DFT results

Calculations on Al at the Σ5 (001) twist grain boundary in fcc Rh (substituting on the most open Rh site, one solute atom per 0.72 nm²) with DFT (r2SCAN) (remark: this method missed its lab check) yield an energy change on moving the solute from a substitutional site in bulk Rh to the segregation site of 0.02 eV.